Q: What does DFT-HSE06 give for N on the O site (N_O) in MgO (magnesium oxide) (Fm-3m, cubic) (charge +2, spin 1/2, about C2v symmetry, nucleus: N with 1 O at 1.46 Å and 4 Mg at 1.98 to 2.33 Å, part of the defect and with the most spin) (remark: this charge is never the stable one)?
A: The principal component of A(¹⁴N) with the smallest absolute value is -14.8 MHz, the intermediate-magnitude principal value of the ¹⁴N hyperfine tensor is -15.7 MHz, the largest-magnitude principal component of the nitrogen-14 hyperfine interaction is 98.5 MHz and the part of the ¹⁴N hyperfine constant a_iso due to core-electron spin polarization is -37.3 MHz.

Q: What does rev-vdW-DF2 on r²SCAN+rVV10 geometries give for the reaction Si-CH3 + HCl → Si-Cl + CH4 of one molecule with one Si-CH3 bond in organosilicate glass (SiCOH) with one methyl group to each Si (modelled as Si22C22O33H66) (at one 1.85 Å bond picked for a low product, with the attacked Si bonded to 2 O and 2 C, and the leaving C to 3 H and 1 Si at angles of 110°, 111° and 112° to the bond) (remark: the same calculation in r2SCAN+rVV10 missed its lab check on reaction energies; the glass is a bond-switching model)?
A: The E_products − E_reactants (free molecule and empty glass as reactants, byproduct removed to the gas phase) is -1.18 eV.

Task: estimate the TASK result for oxygen-vacancy–hydrogen complex near the interface of an amorphous SiO2 film on amorphous InGaZnO4 (a-InGaZnO4 side of interface 1, d = 6.4 Å) (remark: one site in one model; shallow levels aren't counted; the passivant doesn't stay bonded at the defect; includes a wider rearrangement of the stack).
Answer: most stable defect charge state with the Fermi energy at the amorphous InGaZnO4 valence-band edge 3 e and stable charge state with the Fermi level at the conduction band minimum of a-InGaZnO4 1 e

Q: What does ωB97M-V//ωB97X-D3(BJ) give for the gas-phase DI channel e⁻ + GeBrI2 → 2e⁻ + GeI2⁺ + Br (remark: not checked against measurements)?
A: The thermodynamic energy threshold E_thr at 0 K is 10.55 eV.

Q: What does ωB97X-D3(BJ) give for gaseous AlMe3(C2H4) (name: (ethylene)trimethylaluminium)?
A: The shortest central atom–ligand distance d(Al–C) is 1.967 Å, the longest center-to-ligand Al–C distance is 2.641 Å, the smallest ∠(C–Al–C) is 118 °, the largest carbon–aluminum–carbon bond angle is 119 °, the smallest C-Al-C2H4 angle is 96 degrees and the largest C-Al-C2H4 angle is 98 degrees.

Task: estimate the RPBE on rescaled r²SCAN geometries (VASP) result for Se_Ru at the ISF on the (111) plane in Ru (ruthenium) (Fm-3m, cubic) (remark: not checked against measurements; the reference site may not be converged).
Answer: ΔE_seg (site adjacent to the fault plane, nearest position, negative = segregation favored) 0.615 eV and segregation energy at the lowest-energy site near the fault (negative = bound) -0.016 eV

Q: What does DFT (LDA) give for polar orthorhombic (Pca21) Hf0.5Zr0.5O2 with Gd on 12.5% of the cation sites and compensating vacancies on 3.12% of the O sites (stress-free, one quasi-random Hf14Zr14Gd4O62 cell, single domain, axis 1 the long one and 3 along the polarization as counted from fluorite) (remark: not checked against measurements)?
A: The 33 component of the piezoelectric stress tensor e is -0.92 C/m2, the 31 component of the piezoelectric stress tensor e is 0.27 C/m2, the 32 component of the piezoelectric stress tensor e is -1.09 C/m2, the 15 component of the piezoelectric stress tensor e is 0.28 C/m2 and the 24 component of the piezoelectric stress tensor e is 0.90 C/m2.

Q: What does DFT-r2SCAN give for an In atom (neighbours O at 2.08, 2.09, 2.11, 2.16 and 2.17 Å; nearest metal Ga at 3.10 Å; 4.34 Å from the defect) at an O vacancy (charge +1; the missing O was bonded to 2 In and 1 Ga; nearest metals Ga at 1.8 Å, In at 2.5 Å, In at 2.5 Å, Zn at 2.9 Å and Ga at 3.0 Å) in amorphous mixed oxide of indium, gallium and zinc in the atomic proportions 2:3:1 (remark: not checked against measurements; a learned potential made the glass; it may ionize in a larger cell; this method's Ga and In couplings were 30 to 70% too small in two measured radicals; the isotropic part lacks core polarization; this form is never the stable one in HSE06)?
A: The isotropic hyperfine interaction with the indium-115 nucleus is 129 MHz, the principal ¹¹⁵In hyperfine coupling constant of least magnitude is 127 MHz, the principal ¹¹⁵In hyperfine coupling constant of intermediate magnitude is 127 MHz and the largest-magnitude principal value of the ¹¹⁵In hyperfine tensor is 132 MHz.